Simulation summary

Compound & Space group & System & Method & Result \\
\hline
triclinic C13H12N2O2 & P-1 & - & rVV10 & theoretical smallest valence-to-conduction band gap at the same k-point 2.204 eV \\
orthorhombic Pd5 V1 & Cmmm & -1.6% biaxial strain in the (100) plane & SOGGA & net magnetization 0.06 Bohr magnetons per atom \\